Simulation summary

1. gaseous BuPO3H2, name: butylphosphonic acid: ωB97X-D3(BJ) net Hirshfeld charge on the CH₃ fragment 0.01 e, least positive Hirshfeld partial charge among the CH₂ groups 0.01 e, maximum Hirshfeld group charge q_max(CH₂) 0.03 e, Hirshfeld charge q(P) 0.49 e, sum of Hirshfeld atomic charges within each OH group -0.05 e, Hirshfeld charge on the O atom not bonded to H -0.44 e
2. gaseous NEt⁻, doublet, anion of: ethylnitrene: ωB97X-D3(BJ) net Hirshfeld charge on the CH₃ fragment -0.20 e, net Hirshfeld charge on the CH₂ fragment -0.18 e, Hirshfeld charge q(N) -0.61 e, unpaired spin population on the CH₃ group from Hirshfeld analysis -0.01, unpaired spin population on the CH₂ group from Hirshfeld analysis 0.15, Hirshfeld spin density on N 0.85
3. gaseous EtCp, name: ethylcyclopentadienyl radical: ωB97X-D3(BJ) net Hirshfeld charge on the CH₃ fragment 0.02 e, net Hirshfeld charge on the CH₂ fragment 0.04 e, Hirshfeld charge on the C atom not bonded to H 0.03 e, least positive Hirshfeld partial charge among the CH groups -0.06 e, maximum Hirshfeld group charge q_max(CH) 0.03 e, unpaired spin population on the CH₃ group from Hirshfeld analysis 0.00
4. gaseous i-C3F7OCH3, name: heptafluoroisopropyl methyl ether: ωB97X-D3(BJ) net Hirshfeld charge on the CH₃ fragment 0.15 e, Hirshfeld charge q(O) -0.16 e, min. Hirshfeld charge, single C atom (no C–H bond) 0.11 e, maximum Hirshfeld charge q of an individual C atom lacking a bond to H 0.23 e, minimum Hirshfeld charge on a single F atom -0.09 e, maximum Hirshfeld atomic charge q_max(F) -0.08 e